Calculated properties

tetragonal FeNNa (space group P4/nmm) by r²SCAN -> largest site-resolved magnetic moment 2.79 Bohr magnetons, μ_0M_s 0.00 T, modulus of the electron spin polarization P(E_F) 0.0 %, min(E_non-FM) − E_FM -303.7 meV per magnetic atom